Simulation summary

RPBE//rev-vdW-DF2 predicts that c-[C(CHC)CHCHCHCH]* → CHCHCHC(CH)CHC* on Ru(0001) (remark: not checked against measurements) has a reaction energy with each species adsorbed separately of 0.43 eV. optB88-vdW//rev-vdW-DF2 predicts that the elementary step *MoO2Br2 + *BH2 → *MoO2Br + *BH2Br on the Mo(321) surface (remark: this method puts whole depositions too far uphill) has a reaction energy with each species adsorbed separately of 0.88 eV.